Simulation summary

When the neutral S vacancy (site 1 of 3) in RbS5Tl (Cm, #8) (28-atom cell, chemical potentials of the pure elements) is calculated with MACE-MPA-0 (machine-learned potential), the formation energy is 0.2 eV. When the neutral Pt vacancy (site 1 of 3) in Ca2Pt4Si3Zn (P-4m2, #115) (40-atom cell, chemical potentials of the pure elements) is calculated with HSE06 (remark: doubtful: it includes the strain energy of another functional's geometry), the formation energy is 1.9 eV. We ran r²SCAN+D3(BJ) on a neutral Hg vacancy in CsRbHgSn (Amm2) (32-atom cell, from the pure elements) (remark: doubtful: it includes the strain energy of another functional's geometry) and found that its formation energy is 1.4 eV. We ran PET-MAD-S 1.6 (machine-learned potential) on neutral Nb on the Ag site (site 2 of 3) in ordered Ag3Ta0.5Nb0.5S4 (P-4m2, #115) (32-atom cell, chemical potentials of the pure elements) and found that its formation energy is -0.2 eV. We ran OFR2 on the neutral Y vacancy in Pd9TaY2 (P4/mmm, #123) (24-atom cell, chemical potentials of the pure elements) (remark: doubtful: it includes the strain energy of another functional's geometry) and found that its formation energy is 5.4 eV. We ran r²SCAN+D3(BJ)-ATM on the neutral As vacancy (site 4 of 6) in Al3As6In4P (R3m, #160) (42-atom cell, chemical potentials of the pure elements) (remark: doubtful: it includes the strain energy of another functional's geometry) and found that its formation energy is 2.6 eV. We ran r2SCAN on a neutral Al vacancy in Ca5Zn2Al (Fmmm) (32-atom cell, from the pure elements) and found that its formation energy is 1.1 eV. We ran LDA on the neutral Si vacancy (site 4 of 6) in Ge7Si6Sn (Cm, #8) (42-atom cell, chemical potentials of the pure elements) (remark: doubtful: it includes the strain energy of another functional's geometry) and found that its formation energy is 2.5 eV. When a neutral O interstitial in Au2Ba5O8 (I4/mmm, #139) (30-atom cell, chemical potentials of the pure elements) is calculated with LDA (remark: doubtful: it includes the strain energy of another functional's geometry), the formation energy is 0.3 eV. When the neutral Al vacancy (site 3 of 5) in ordered Ga0.5Al2.5N2P (Cm, #8) (24-atom cell, chemical potentials of the pure elements) is calculated with r2SCAN, the formation energy is 4.7 eV. We ran PBEsol on the neutral Cr vacancy in CoCrMnSi (F-43m, #216) (32-atom cell, chemical potentials of the pure elements) (remark: doubtful) and found that its formation energy is 1.1 eV. When neutral Se on the Te site in ordered PbS0.25Se0.5Te0.25 (R3m, #160) (32-atom cell, chemical potentials of the pure elements) is calculated with SevenNet-0 (machine-learned potential), the formation energy is -0.2 eV. We ran BEEF-vdW on the neutral C vacancy (next to 6 Ta) in C5Ta3Zr2 (I4/mmm, #139) (50-atom cell, chemical potentials of the pure elements) (remark: doubtful: it includes the strain energy of another functional's geometry) and found that its formation energy is 0.5 eV. We ran r2SCAN on the neutral Sc vacancy (site 4 of 6) in ordered Sc0.75In0.125Al0.125N (Cm, #8) (32-atom cell, chemical potentials of the pure elements) and found that its formation energy is 9.8 eV. We ran HSE06 on the neutral S vacancy (next to 3 Sn) in HfS6Se2Sn3 (C2/m, #12) (24-atom cell, chemical potentials of the pure elements) (remark: doubtful: it includes the strain energy of another functional's geometry) and found that its formation energy is 1.4 eV. When a neutral Ge vacancy in Ca2RhGeSn (C2/m) (30-atom cell, from the pure elements) is calculated with HSE06 (remark: doubtful: it includes the strain energy of another functional's geometry), the formation energy is 2.5 eV. We ran rev-vdW-DF2 on a neutral Sc-on-Sn antisite in ScRuPtSn (I-4m2) (32-atom cell, from the pure elements) (remark: doubtful: it includes the strain energy of another functional's geometry) and found that its formation energy is -1.4 eV. When neutral Ta on the Mo site (next to 4 Mo and 4 Ta) in Mo3Ta5 (Pmm2, #25) (32-atom supercell, Mo-rich conditions) is calculated with r2SCAN, the formation energy is 0.4 eV. We ran r2SCAN on a neutral O vacancy (next to 6 Mg) in Mg6CoNiO8 (P4/mmm) (32-atom cell, from the pure elements) and found that its formation energy is 7.3 eV. We ran PBEsol on the neutral Ba vacancy (site 1 of 2) in Ba3Nb2O9Y (P-3m1, #164) (30-atom cell, chemical potentials of the pure elements) and found that its formation energy is 3.4 eV. When a neutral Li interstitial in Fr2GeAs2 (C2/c) (30-atom cell, from the pure elements) is calculated with r2SCAN, the formation energy is 0.6 eV. We ran PBEsol on neutral Ti on the Ir site (14-fold site) in Al2FeIr2PdTi2 (P-4m2, #115) (32-atom cell, chemical potentials of the pure elements) and found that its formation energy is 1.8 eV. We ran PBEsol on neutral N in an interstitial position in B4Mo2Ti3W (Amm2, #38) (30-atom cell, chemical potentials of the pure elements) and found that its formation energy is -0.3 eV. We ran AM05 on neutral As on the Al site (site 2 of 2) in AlAs2B (R3m, #160) (72-atom cell, chemical potentials of the pure elements) (remark: doubtful: it includes the strain energy of another functional's geometry) and found that its formation energy is 1.8 eV. We ran HSE06 on the neutral O vacancy (4-fold site) in BaO6Ti4 (P4/mmm, #123) (33-atom cell, chemical potentials of the pure elements) (remark: doubtful: it includes the strain energy of another functional's geometry) and found that its formation energy is 6.8 eV. When neutral Pb on the Sn site in PbSeSnTe (P2/m, #10) (32-atom cell, chemical potentials of the pure elements) is calculated with HSE06 (remark: doubtful: it includes the strain energy of another functional's geometry), the formation energy is -0.5 eV. We ran r2SCAN on the neutral Zn vacancy in LaMg4Zn (Pmma, #51) (24-atom cell, chemical potentials of the pure elements) and found that its formation energy is 0.9 eV. When neutral F in an interstitial position in Cd2MgS6Zn3 (Cm, #8) (36-atom cell, chemical potentials of the pure elements) is calculated with LDA (remark: doubtful: it includes the strain energy of another functional's geometry), the formation energy is -2.4 eV. When neutral H in an interstitial position in GeSi5 (C222, #21) (48-atom supercell, Si-rich conditions) is calculated with MS-PBEl (remark: doubtful: it includes the strain energy of another functional's geometry), the formation energy is 1.7 eV. When the neutral Pt vacancy (12-fold site) in GeInPt5 (P4/mmm, #123) (28-atom cell, chemical potentials of the pure elements) is calculated with PET-OMAD-S (machine-learned potential), the formation energy is 0.7 eV. We ran optB88-vdW on neutral In on the Rh site in BInNiRh2 (P4/mmm, #123) (30-atom cell, chemical potentials of the pure elements) (remark: doubtful: it includes the strain energy of another functional's geometry) and found that its formation energy is 3.5 eV. We ran HSE06 on neutral O in an interstitial position in BaCu3Ni2 (Cmcm, #63) (24-atom cell, chemical potentials of the pure elements) (remark: doubtful: it includes the strain energy of another functional's geometry) and found that its formation energy is -2.6 eV.